r²SCAN predicts that the La-Zn-Ga compound LaZn6Ga2 in P4/mmm, tetragonal has a volume per atom of 17.1 Å³ per atom.

r²SCAN gives NiRuSe4 in P21/c an average Bader volume of Ni of 11.6 Å^3, an average Bader volume of Ru of 15.4 Å^3 and an average Bader volume of Se of 20.3 Å^3.

r²SCAN gives GdCoSi2 (gadolinium cobalt silicide) in Cmcm, orthorhombic a total magnetic moment per atom of 0.00 Bohr magnetons per atom.

r²SCAN gives Ti2NbSi (titanium niobium silicide) in P4/mmm, tetragonal a reflectivity (450 nm) of 55 %, a reflectivity (550 nm) of 58 %, a reflectivity (633 nm) of 60 % and a reflectivity (650 nm) of 60 %.

r²SCAN gives Hf2NiRhCu2Al2 in P-4m2, tetragonal an enthalpy of formation of -0.59 eV per atom.

r²SCAN predicts that beta-HfB2O5 has an E_hull of 0.0 meV/atom, an atomisation energy per atom of 7.16 eV per atom, a density of 6.85 g/cm^3 and a formation energy with SOC of -3.037 eV per atom.

r²SCAN predicts that Sr2MgIr4Sb3 in P-4m2 has an unscreened Drude ħω_p of 3.37 eV, a lowest bare plasma energy over all polarisations of 3.07 eV, a lowest-energy plasmon of 15.10 eV, a solar energy absorption of an opaque layer of 46 %, a T_lum (film thickness 10 nm) of 29 % and an energy width ΔE of the hyperbolic window of 0.00 eV.

r²SCAN predicts that SrAg2Ga in Pnma has an enthalpy of formation of -0.30 eV per atom.

r2SCAN shifted to the HSE06 gap predicts that ThNH in F-43m, cubic has a long-wavelength limit of the optical refractive index n∞ of 2.54, an ε_inf of 6.43, a real part of the complex refractive index at 589 nm of 2.66, an Abbe value of 16, an optical absorption edge at 1 μm⁻¹ (direct transitions only) of 4.25 eV and a calculated blueshift of the absorption onset from the bandgap of 0.83 eV.

r2SCAN+rVV10 gives CsNa2AgCl4 in Cmcm an electric field gradient (EFG) Vzz at cesium nuclei of 2.17 ×10²¹ V/m², a η of the EFG at Cs of 0.17, an absolute value of eQV_zz/h at the cesium nucleus of 0.180 MHz, a frequency of the uppermost Cs NQR line of 0.038 MHz, an electric field gradient (EFG) Vzz at sodium nuclei of 0.46 ×10²¹ V/m² and a η of the EFG at Na of 0.22.

r2SCAN+rVV10 gives C13H13N3O5 in P-1, triclinic a calculated Eg (direct) of 1.46 eV.

r²SCAN gives Y4Ag2InGa in R-3m an elastic constant C11 of 114 GPa, an elastic constant C12 of 53.1 GPa, an elastic constant C13 of 42.7 GPa, an elastic constant C33 of 126 GPa, an elastic constant C44 of 30.5 GPa and an elastic constant C14 of -3.1 GPa.

r2SCAN+rVV10 predicts that C13H16N4O7 in P-1, triclinic has an enthalpy of formation of -0.43 eV per atom.

r²SCAN gives TiNbB4 in P6/mmm an energy width ΔE of the hyperbolic window of 0.00 eV and an avg. Im ε_inter for λ from 800 to 2500 nm of 26.

r²SCAN predicts that the Pd-Zn-Al compound Pd14ZnAl in P4/mmm, tetragonal has a color coordinate L* of 85, a CIELAB red-green coordinate a* of 0.00, a CIELAB yellow-blue coordinate b* of 5 and a CIELAB chroma C* of 5.

r²SCAN predicts that the Nb-V-W compound Nb3V2W4 in P-3m1, trigonal has an electric field gradient (EFG) Vzz at vanadium nuclei of 0.63 ×10²¹ V/m², a η of the EFG at V of 0.00, an absolute value of eQV_zz/h at the vanadium nucleus of 0.794 MHz and a frequency of the uppermost V NQR line of 0.170 MHz.

r2SCAN+rVV10 predicts that BaBi2Sb (barium bismuth antimonide) in P4/mmm, tetragonal has an unscreened Drude ħω_p of 6.38 eV, a lowest bare plasma energy over all polarisations of 6.26 eV, a lowest-energy plasmon of 11.13 eV, a localized surface plasmon resonance quality factor −ε1/ε2 at 633 nm of 1.3, a solar energy absorption of an opaque layer of 24 % and a T_lum (film thickness 10 nm) of 30 %.

r2SCAN+rVV10 gives Sr5Sb3 (strontium antimonide) in P6_3/mcm, hexagonal an average Bader volume of Sr of 23.2 Å^3 and an average Bader volume of Sb of 55.1 Å^3.

r2SCAN+rVV10 gives LiC5H3O2N4·2H2O in P1 a DOS effective mass md* of the conduction band of 3.3 m_e, a 300 K effective density of conduction-band states NC of 1.5e+20 cm^-3, an energy separation to the next conduction band of 1.04 eV, a mh* of 8.5 m_e, a DOS effective mass m*_DOS (holes) of 7.5 m_e and an effective density of states at the valence band edge at 300 K of 5.2e+20 cm^-3.

r²SCAN gives the Fe-Pd-Pt compound FePdPt2 in P4/mmm, tetragonal a saturation magnetization of 0.83 T and a spin polarization at EF of -38 %.

r2SCAN+U+rVV10 predicts that Mn(SO4)(OH)·2H2O in P2_1/c, monoclinic has an average Bader volume of Mn of 7.9 Å^3, an average Bader volume of H of 1.6 Å^3, an average Bader volume of S of 3.4 Å^3 and an average Bader volume of O of 15.3 Å^3.

r2SCAN+rVV10 shifted to the HSE06 gap gives C14H8AgN3O3 in P-1 a long-wavelength limit of the optical refractive index n∞ of 2.00, an ε_inf of 3.98, a real part of the complex refractive index at 589 nm of 2.14, a long-wavelength Δn of 0.548, a Δn(589 nm) of 0.706 and an Abbe value of 7.8.

r²SCAN predicts that the Sr-Ca-Zn compound Sr3CaZn4 in P4/mmm, tetragonal has an unscreened Drude ħω_p of 4.88 eV, a lowest bare plasma energy over all polarisations of 4.49 eV, a lowest-energy plasmon of 9.45 eV, a localized surface plasmon resonance quality factor −ε1/ε2 at 633 nm of 0.56, a solar energy absorption of an opaque layer of 31 % and a T_lum (film thickness 10 nm) of 39 %.

r2SCAN+rVV10 predicts that the Cs-Rb-In-Bi compound Cs2RbInBi2 in Ibam, orthorhombic has an a-axis electron effective mass of 0.12 m_e, a conduction-band effective mass along c of 0.12 m_e and an electron effective mass along the b axis of 0.16 m_e.

r²SCAN predicts that RbC2N7O6 in P-1, triclinic has an elastic constant C45 of -0.3 GPa, an elastic constant C46 of -0.2 GPa and an elastic constant C56 of 0.0 GPa.

r²SCAN gives Sr3CaNb2O9 (strontium calcium niobium oxide) in P2_1/c, monoclinic a minimum niobium–oxygen bond distance d_min of 1.91 Å, a minimum calcium–oxygen bond distance d_min of 2.26 Å and a minimum strontium–oxygen bond distance d_min of 2.46 Å.

r²SCAN predicts that SrIrGe2Si in I4mm has an average Bader volume of Sr of 17.5 Å^3, an average Bader volume of Ir of 25.2 Å^3, an average Bader volume of Ge of 18.6 Å^3 and an average Bader volume of Si of 18.1 Å^3.

r²SCAN predicts that the Ca-Co-Ir-Ga compound Ca2CoIr3Ga4 in P-4m2, tetragonal has a DOS at the Fermi level of 0.47 per eV per atom.

r2SCAN shifted to the HSE06 gap gives LaCuS2 in Pnma a long-wavelength limit of the optical refractive index n∞ of 2.55, an ε_inf of 6.48, a real part of the complex refractive index at 589 nm of 2.77, a long-wavelength Δn of 0.094, a Δn(589 nm) of 0.151 and an optical absorption edge at 1 μm⁻¹ (direct transitions only) of 2.81 eV.

r²SCAN gives the Rh-Pd compound RhPd3 in I4/mmm, tetragonal an ε″ (interband, 0.5 eV) of 102, an ε″ (interband, 0.75 eV) of 99, an ε″ (interband, 1 eV) of 59, an ε″ (interband, 1.25 eV) of 42, an ε″ (interband, 1.5 eV) of 33 and an ε″ (interband, 2 eV) of 25.

r2SCAN+U+rVV10 gives Mn5VCl12 in C2/m a total magnetic moment per atom of 0.44 Bohr magnetons per atom.

r2SCAN+U gives Ba2TaVO6 (barium tantalum vanadium oxide) in I4/mmm, tetragonal a number of electrons in occupied 2p states per O atom of 5.1 and a band center ε_2p − E_VBM of occupied O states of -3.47 eV.